amorphous SiO₂ with 4.1×10¹⁴ OH/cm², WF6 adsorbed on a full inhibitor layer of bis(dimethylamino)dimethylsilane (bound by SiMe2(NMe2)2 + H* → SiC4H12N* + C2H7N; 2.1 per nm²), less one molecule per cell,, 1.45 nm² cell by r2SCAN+rVV10 (remark: not checked against measurements; one patch of a glass that a learned potential made; the reference layer relaxed to a lower form; the slab has a lower form) -> molecular adsorption energy (negative if bound) -0.45 eV